Simulation summary

When Al2S3 (wurtzite) is measured, the band gap is 4.1 eV (298 K). When Al2S3 (space group Cc) is calculated with DFT-HSE06, the computed electronic band gap is 4.00 eV.

We ran DFT-r2SCAN on BaPd3Ga2 (space group P6/mmm) and found that its magnetization M is 0.00 μ_B/atom.

We ran r²SCAN, from the Fermi surface on Y<sub>2</sub>Cu<sub>3</sub> (space group No. 63) and found that its mean plasma energy ħω_p is 3.83 eV.

We ran DFT-r2SCAN on the (001) K<sub>2</sub>PbIn<sub>2</sub>O<sub>6</sub> surface (space group No. 12) and found that its surface energy γ is 0.47 J m⁻².

When Sc<sub>2</sub>BiO (space group No. 129) is calculated with DFT-r2SCAN, the atomic volume is 18.7 A^3/atom.

We ran DFT-r2SCAN on a neutral S vacancy in KNbS2 (space group P63/mmc) (S-rich) and found that its E<sub>form</sub> is 4.37 eV.

When UHf<sub>4</sub>C<sub>5</sub> (space group No. 166) is calculated with DFT-r2SCAN, the equilibrium crystal shape (ECS) elongation is 1.01, the flatness of the minimum-surface-energy crystal shape is 1, the ⟨γ⟩_Wulff is 1.709 J m⁻², the ΔE<sub>f</sub> (5 nm particle) is -0.704 eV atom⁻¹ and the Wulff shape sphericity Ψ is 0.81.

We ran DFT-r2SCAN on the (010) HfTi<sub>3</sub>Si<sub>2</sub> surface (space group No. 42) and found that its surface energy γ is 2.63 J m⁻².

We ran DFT-r2SCAN on ScIn<sub>3</sub>S<sub>6</sub> (space group No. 141) and found that its magnetization M is 0.00 μ_B/atom.

When the N<sub>i</sub> defect in Mg<sub>2</sub>Cd<sub>2</sub>TeSe<sub>3</sub> (space group No. 5) is calculated with r²SCAN+rVV10, the binding energy of a single interstitial N atom is -2.86 eV, the lattice volume expansion due to a single nitrogen interstitial is 9.3 Å^3 and the net cell magnetic moment change ΔM for one added N atom is 1 μB.

We ran the study of a defect (r²SCAN+rVV10, against HSE06's band edges) on the F<sub>i</sub> defect in MgSnAsP (space group No. 24) and found that its defect formation energy for a midgap Fermi level, minimized over the allowed atomic chemical potentials is 1.57 eV and its energy to form the interstitial from its elemental reservoir at a mid-gap Fermi level is -3.63 eV.

When K<sub>2</sub>W<sub>2</sub>O<sub>7</sub> (space group No. 14) is calculated with DFT-HSE06, the computed electronic band gap is 3.82 eV.

We ran DFT-r2SCAN on Li<sub>3</sub>Ga<sub>7</sub> (space group No. 166) and found that its atomic volume is 17.6 A^3/atom.

We ran DFT-r2SCAN on Zr2CuGe4 (space group Cmcm) and found that its bulk elastic modulus is 122 GPa.

We ran r²SCAN+rVV10 on La<sub>5</sub>Mo<sub>2</sub>O<sub>12</sub> (space group No. 12) and found that its bulk elastic modulus is 150 GPa.

We ran r²SCAN+U on LiTiVO<sub>4</sub> (space group No. 78) and found that its crystallographic density D<sub>x</sub> is 3.85 g/cc and its energy relative to competing phases is -6 meV per atom.